The C–vacancy complex ($\mathrm{C_{Si}}$–$\mathrm{V_{Si}}$) in β-silicon nitride (charge 0, spin 1, about C1 symmetry, nucleus: N with 1 N at 1.37 Å and 2 Si at 1.84 to 1.85 Å, 3.71 Å from the atom with the most spin) was studied in hybrid DFT (HSE06) (remark: the ground state is unsure), where its a$_{iso}$(¹⁴N) equals 15.7 MHz, its ¹⁴N anisotropic hyperfine constant b (A∥ = a + 2b) equals 11.2 MHz, its e²Qq/h (¹⁴N) equals 3.79 MHz, its EFG asymmetry parameter η equals 0.13, its Voronoi atomic spin population ρ equals 0.409 electrons and its N$_s$↑ − N$_s$↓ in the atom's PAW sphere equals 0.016 electrons.
Within r²SCAN on HSE06 geometries, the vacancy–H complex ($\mathrm{V_{Ga}}$–$\mathrm{H_{i}}$) in wurtzite gallium nitride (charge -1, spin 1/2, about C1 symmetry, nucleus: N with 3 Ga at 1.93 to 1.94 Å, with the most spin) (remark: in a test radical the isotropic part was over 25% off the all-electron value) is found to have an a$_{iso}$(¹⁴N) of 57.7 MHz and a ¹⁴N anisotropic hyperfine constant b (A∥ = a + 2b) of 35.9 MHz.
Within DD-PBE0 on HSE06 geometries, B on Si's site in Si2N2O (Cmc21) (charge 0, spin 1/2, about C1 symmetry, nucleus: N with 1 B at 1.56 Å and 2 Si at 1.72 Å, 2.6 Å from the atom with the most spin) is found to have an a$_{iso}$(¹⁴N) of 1.43 MHz, a ¹⁴N anisotropic hyperfine constant b (A∥ = a + 2b) of 1.97 MHz, an e²Qq/h (¹⁴N) of -2.18 MHz and a Voronoi atomic spin population ρ of 0.034 electrons.
An aluminum–nitrogen divacancy ($\mathrm{V_{Al}}$–$\mathrm{V_{N}}$) in w-aluminum nitride (charge +1, spin 1/2, about C1 symmetry, nucleus: N with 3 Al at 1.79 to 1.82 Å, 3.4 Å from the atom with the most spin) was studied in DD-PBE0 on HSE06 geometries, where its a$_{iso}$(¹⁴N) equals 4.32 MHz, its ¹⁴N anisotropic hyperfine constant b (A∥ = a + 2b) equals 2.61 MHz and its Voronoi atomic spin population ρ equals 0.049 electrons.
N-site C ($\mathrm{C_{N}}$) in boron nitride (F$\bar{4}$3m) (charge 0, spin 1/2, about C3v symmetry, nucleus: N with 4 B at 1.56 to 1.59 Å, 2.5 Å from the atom with the most spin, mean of 3 alike) was studied in PBEsol on HSE06 geometries, where its a$_{iso}$(¹⁴N) equals 4.42 MHz, its ¹⁴N anisotropic hyperfine constant b (A∥ = a + 2b) equals 3.02 MHz, its e²Qq/h (¹⁴N) equals 0.27 MHz and its Voronoi atomic spin population ρ equals 0.049 electrons.
Within PBEsol on HSE06 geometries, N on O's site in wurtzite ZnO (P63mc) (charge +1, spin 1, about C1 symmetry, nucleus: N with 4 Zn at 2.01 to 2.25 Å, part of the defect and with the most spin) (remark: this charge is never the stable one) is found to have an a$_{iso}$(¹⁴N) of 12.8 MHz, a ¹⁴N anisotropic hyperfine constant b (A∥ = a + 2b) of -11.8 MHz, an e²Qq/h (¹⁴N) of -4.06 MHz and a Voronoi atomic spin population ρ of 1.023 electrons.